{"compound": "amorphous InGaZnO4 quenched at 270 K/ps", "system": "Ga atom (neighbours O at 1.81, 1.87 and 1.92 Å; H at 1.62 Å; nearest metal Zn at 2.68 Å; 1.62 Å from the defect) at an O vacancy holding one H (charge -1; as H on metal; the missing O was bonded to 1 In, 1 Ga and 2 Zn; nearest metals Zn at 1.7 Å, Zn at 1.8 Å, Ga at 1.8 Å, In at 2.6 Å and Zn at 3.3 Å)", "method": "DFT-r2SCAN", "remark": "not checked against measurements; a learned potential made the glass; it may ionize in a larger cell; metals trap two of the electrons, and in HSE06 such forms are almost never as stable as charge +1; without the cell's charged background, about 0.2 eV higher per unit of positive charge; with the core hole its sign may differ", "initial-state Ga 1s core-level binding energy shift relative to the Ga average in the defect-free film [eV]": 0.31, "initial-state ΔBE(Ga 1s) vs. the same atom without the defect [eV]": -0.02}
{"compound": "amorphous In-Ga-Zn oxide (In:Ga:Zn = 1:3:2)", "system": "O atom (bonded to 2 Ga and 2 Zn; 3.34 Å from the defect) at an O vacancy holding one H (charge -1; as H on metal; the missing O was bonded to 3 Ga; nearest metals Ga at 1.4 Å, In at 2.1 Å, Zn at 2.4 Å, Ga at 3.3 Å and Ga at 3.4 Å)", "method": "DFT-r2SCAN", "remark": "not checked against measurements; a learned potential made the glass; metals trap two of the electrons, and in HSE06 such forms are almost never as stable as charge +1; without the cell's charged background, about 0.2 eV higher per unit of positive charge; with the core hole its sign may differ", "initial-state O 1s core-level binding energy shift relative to the O average in the defect-free film [eV]": -0.42, "initial-state ΔBE(O 1s) vs. the same atom without the defect [eV]": -0.09}
{"compound": "wurtzite GaN with Nd on 8.33% of the cation sites", "system": "stress-free, one quasi-random Ga44Nd4N48 cell, uniform polarization reversal through the layered hexagonal structure", "method": "DFT-r2SCAN", "remark": "the same calculation in r2SCAN+rVV10 missed its lab check; real films switch at far lower fields", "intrinsic E_c from the steepest slope of the path (forward) [MV/cm]": 34.8, "intrinsic E_c from the steepest slope of the path (backward) [MV/cm]": 34.5}
{"compound": "Al substituting for Cu at the coincidence interface of Al-terminated θ-CuAl2(001) with O-terminated α-quartz SiO2(0001)", "system": "substituting for Cu 2.3 Å from the interface plane, one antisite atom per 1.08 nm², matched at 3:5 surface cells, rotated by 15°, SiO2 strained by 3.5% and -0.4%", "method": "DFT-r2SCAN", "remark": "not checked against measurements; an idealized interface, with no sites tried inside the SiO2; the partner has distorted", "E_seg relative to a substitutional site in bulk CuAl2 (negative if bound) [eV]": 0.23}